Simulation summary

A (11-20) slab of Al5N2P3 (R3m, rhombohedral) (film 5.4 angstroms in thickness) was studied in DFT-r2SCAN, where its electron affinity equals 4.50 eV.
Within HSE06@PBE, a 2D sheet of skippenite (Bi2Se2Te) (layer count 1) is found to have an ionization potential of 6.20 eV.
Al2As3B3GaN3 (P-62m, hexagonal) was studied in PBE+D3(BJ), where its volume equals 15.4 Å³ per atom.
A (11-20) slab of HgMgSe2 (P3m1, trigonal) (film 8.5 angstroms in thickness) was studied in DFT (LDA), where its mean distance to the nearest neighbour equals 2.527 Å, its distance between the film's outermost nuclei equals 6.905 Å and its shortest distance between two atoms equals 2.486 Å.
Within DFT-PBE, a (110) slab of CaF2-type nickel disilicide (film 3.8 angstroms in thickness) (remark: doubtful) is found to have a density of states within about 0.2 eV of the Fermi level of 0.298 states/eV per atom.
Ca2H2LiNaO8Si2 (P1, triclinic) was studied in DFT-PBE, where its volume equals 11.5 Å³ per atom.
A (110) slab of CsCl-type cobalt aluminide (film 10.1 angstroms in thickness) was studied in DFT (LDA), where its work function equals 5.10 eV.
A (100) slab of niobium diarsenide (C2/m, monoclinic) (film 4.0 angstroms in thickness) was studied in DFT (LDA), where its work function equals 5.19 eV.